Simulation summary

MgGa5 [C2/m], (110) surface, 11.0 Å film | TASK | work function: 4.13 eV